Computed values

* dehydrated a-SiO2 (strained, exposed Si sites, 1.4 free OH nm⁻²), F atom (in FN; bonded to N; accepting an H bond from O) of reacted NF3 (split into FNO (with O from the slab, with no bond to the surface) and 2 × F (on Si)), θ = 0.69 nm⁻²: r2SCAN on r2SCAN+rVV10 geometries (remark: one small patch, and a learned potential made the glass; the surface is metastable, as it has a lower form; other products may be lower; less sure, as electrons probably drifted into a level that the hole pulls down) QTAIM charge of F in the presence of the core hole, including the hole's charge 0.07 e, screening electrons gained by the adsorbate with the core hole (Bader count, which overstates charge transfer) 0.39
* Mo3B2 (space group #127): hybrid DFT (HSE06) (remark: not checked against measurements) ρλ along the a axis at constant λ 8.33 ×10⁻¹⁶ Ω m², resistivity–mean free path product for transport along c, constant-λ approximation 10.1 ×10⁻¹⁶ Ω m², directionally averaged resistivity–mean free path product, constant-λ approximation 8.84 ×10⁻¹⁶ Ω m²
* InGaZnO4 (space group #10), substitutional nitrogen impurity at the oxygen site neighboring a substitutional lithium impurity at the zinc site, Ga and Zn ordered in rows, charge +3, spin 1/2, on the O site with 2 Ga and 2 Zn at a mean 1.99 Å, about C1 symmetry, nucleus: In with 6 O at 2.08 to 2.24 Å, 3.05 Å from the atom with the most spin: hybrid DFT (HSE06) (remark: the isotropic part lacks core polarization) isotropic part of the ¹¹⁵In hyperfine interaction 37.7 MHz, b(¹¹⁵In) (A∥ = a + 2b) 3.88 MHz
* amorphous In-Zn mixed oxide with a molar In-to-Zn ratio of 5:1, O atom (bonded to 3 In and 1 Zn; 3.64 Å from the defect) at an O vacancy holding one H (charge -1; as H on metal; the missing O was bonded to 3 In; nearest metals In at 1.9 Å, In at 2.0 Å, In at 2.4 Å, In at 2.7 Å and Zn at 4.0 Å): LAK on r2SCAN geometries (remark: such values missed their lab check; a learned potential made the glass; the structure isn't a minimum in HSE06; it may ionize in a larger cell; metals trap two of the electrons, and in HSE06 such forms are almost never as stable as charge +1) ¹⁷O QCC (C_Q) -2.65 MHz
* fully strained (unrelaxed in-plane) epitaxial Ag layer on Nb(100), 3 ML film: r2SCAN+rVV10 workfunction 4.25 eV, min. distance, first deposited layer to substrate niobium atoms 2.89 Å, Bader charge q per atom, first atomic layer -0.44 e, unsigned Hirshfeld spin moment per atom in the outermost layer 0.00 μB, d-band centre of the outermost atomic layer, referenced to the Fermi energy -4.15 eV
* aqueous conversion of [CeF3(OH)]⁻ (tetrahedral, doublet) to [CeF3(OH)(H2O)2]⁻ (octahedral, doublet), water gained or lost referenced to the liquid: ωB97M-V/SMD//B3LYP-D4 with no outer waters (remark: not checked against measurements) standard Gibbs energy change (ΔG°, 25 °C) 7.7 kJ mol⁻¹
* clean C54 TiSi2(001) surface, surface Si atom (bonded to 2 Si and 4 Ti, and to Hf of the adsorbate; level with the adsorbate-free surface's top heavy atom) beside intact adsorbed HfCp(NMe2)3, θ = 0.64 nm⁻²: r2SCAN on r2SCAN+rVV10 geometries (remark: the thin slab distorts; the surface is metastable, as it has a lower form; partly dissociated, with a bond stretched by over 18%) ground-state q_Bader(Si) -0.82 e, QTAIM charge of Si in the presence of the core hole, including the hole's charge -1.25 e
* amorphous In-Ga oxide (In:Ga = 2:1), O atom (bonded to 4 In; 3.26 Å from the defect) at interstitial H (charge -1; as a hydroxyl; nearest metals In at 2.4 Å, In at 2.6 Å, In at 2.7 Å, In at 2.8 Å and Ga at 3.1 Å): DFT (r2SCAN) (remark: such values missed their lab check; a learned potential made the glass; metals trap two of the electrons, and in HSE06 such forms are almost never as stable as charge +1; the sign means little, as η is near 1) ¹⁷O QCC (C_Q) 1.76 MHz, EFG tensor asymmetry 0.94
* zinc-blende Si0.5Ge0.5, silicon vacancy, an ordered alloy, charge +1, spin 1/2, about C3v symmetry, nucleus: Si with 4 Ge at 2.40 Å, 4.68 Å from the atom with the most spin, mean of 3 alike: PBEsol on HSE06 geometries (remark: sensitive to the k-mesh) integrated spin magnetization in the atom's Voronoi volume 0.002 electrons
* atom of silicon replacing nickel at the coincidence interface joining the (110) face of NiAl to the (0001) face of ruthenium, solute coverage 1 atom per 0.93 nm², 8:15 coincidence cell, 30° rotation, Ru strained -0.2% and -2.2%: DFT (r2SCAN) (remark: not checked against measurements; an idealized interface, with no sites tried inside the Ru; the conductor would break within itself first) free-surface segregation energy from a substitutional site in bulk NiAl (negative if bound) (solute on the Ru fracture surface) -1.90 eV
* NH2/H-terminated Si(100)-(2×1) (one of each per dimer, all NH2 on the same side of the dimer row), band of the Hf-Cl stretch of Cl bonded to Hf (mixed with the motion of the slab's own bonds; the higher in wavenumber of 2 such; one mode per cell) at the reacting site after the step N-H* + HfCl4 → N-HfCl3* + HCl, 1.2 nm² per periodic cell: r2SCAN+rVV10 (remark: not checked against measurements; this method's intensities are noisy on Si and Ge, and weak ones by twofold or more; the product may have lower forms; less sure, as it couples to atoms that were held) surface-normal component of the infrared intensity per cell 27 km/mol
* Mo in place of one N atom in the top plane of the TiN(100) surface, relaxed Mo position: off-site: BEEF-vdW on rescaled rev-vdW-DF2 geometries (remark: the same calculation in rev-vdW-DF2 missed its lab check on pure metals) substitution energy (Mo taken from solid Mo, N returned to gaseous NH3 minus 3/2 H2) 4.76 eV, energy change on moving the impurity to this site from an equivalent site 4.3 Å below the surface -4.75 eV